First-principles data

With PBEsol, we obtain for Hf2ZrAl (space group Pmm2) (+0.8% biaxial strain in the (010) plane) an a-axis length of 3.120 Å, a b of 4.925 Å, a lattice constant c of 5.335 Å, a density of 9.625 g/cc, a nearest-neighbor distance averaged over all atoms of 3.014 Å and a distance from zirconium to the closest atom in its first coordination shell of 3.018 Å.

Calculations on TlGaS2 (space group P-6m2) with PBE+D4 yield a lowest q = 0 optical phonon frequency ν_opt (minus sign if imaginary) of 27.94 cm^-1.

Calculations on Br3 Cl3 Os1 Tl2 (space group Fmm2) ((001) in-plane biaxial strain of +2.4%) with PBEsol yield a net magnetization of 0.22 μ_B/atom.

With MACE-MPA-0 (machine-learned potential), we obtain for α-germanium telluride ((0001) in-plane biaxial strain of -1.5%) (remark: without LO-TO splitting) a highest Γ-point phonon frequency of 149 cm^-1. In the lab, unstrained GeTe (rhombohedral, R3m) shows a highest zone-centre phonon of 140 cm⁻¹ (A1 mode, Raman).